r2SCAN+U gives Cu₃Fe₃Sc₅CrO₁₅ in #157 a shear modulus of 52 GPa and a Young modulus of 142 GPa.
PBEsol+DMFT at 600 K with a fixed double counting, paramagnetic gives La₁₂Fe₆Sn in #204 (double counting: fixed, bands: pbesol, kelvin: 600) an E_g (DMFT, paramagnetic) of 0.0 eV, an effective mass enhancement from dynamical mean-field theory of 2.29, a Sommerfeld parameter γ per f.u. in dynamical mean-field theory (DMFT) of 260.7 mJ/(mol K²), a DMFT long-time local moment along one axis in the paramagnetic state, maximum over sites of 1.25 μ_B and a maximum DMFT instantaneous local moment √⟨m_z²⟩ of 2.12 μ_B.
r2SCAN+rVV10 gives CoHfS₃ in #166 a density of 5.44 g/cm^3, a formation energy ΔE_cp relative to the most competing phases of 51 meV/atom and a cohesive energy E_c of 5.41 eV atom⁻¹.
DFT (r2SCAN) gives Li2IrTeSe5 in P-1 a density of 6.12 g/cm^3, a formation energy ΔE_cp relative to the most competing phases of 59 meV/atom, a cohesive energy E_c of 3.37 eV atom⁻¹ and a total DOS at the Fermi energy of 0.43 per eV per atom.